First-principles data

With LAK on r2SCAN geometries, we obtain for an In atom (neighbours O at 2.09, 2.10, 2.13, 2.19 and 2.21 Å; H at 2.23 Å; nearest metal Ga at 2.95 Å; 2.23 Å from the defect) at an O vacancy holding two H (charge +1; as two H on metals; the missing O was bonded to 2 In, 1 Ga and 1 Zn; nearest metals Ga at 1.7 Å, Zn at 2.0 Å, In at 2.6 Å, In at 2.9 Å and Ga at 3.1 Å) in amorphous InGaZnO4 with a low mass density of 5.53 g cm⁻³ (remark: a learned potential made the glass; the structure isn't a minimum in HSE06; this form is never the stable one in HSE06) an atomic s spin population ρ_s in the PAW sphere of -0.003 electrons, a spin-up minus spin-down p occupancy of the atom's PAW sphere of -0.003 electrons and a d-projected spin population within the atomic PAW sphere of 0.003 electrons.

Calculations on the reaction O-H* + O-W(NtBu)2(NMe2)* → (O)2W(NtBu)2* + HNMe2 (later ligand exchange; following O-H* + W(NtBu)2(NMe2)2 → O-W(NtBu)2(NMe2)* + HNMe2; the grafted W is bonded to one O of the surface) on OH-covered a-SiO2 with 4.1 OH nm⁻² (1.45 nm² slab cell) with r2SCAN+rVV10 (remark: one patch of a glass that a learned potential made) yield a R(H-N) in the transition-state geometry, new bond of 1.11 Å, a R(W-O) in the transition-state geometry, new bond of 3.01 Å, a d(O–H) at the TS (bond cleaved) of 1.42 Å, a d(W–N) at the TS (bond cleaved) of 2.12 Å and a minimum possible magnitude of the imaginary frequency at the saddle point of 64 1/cm.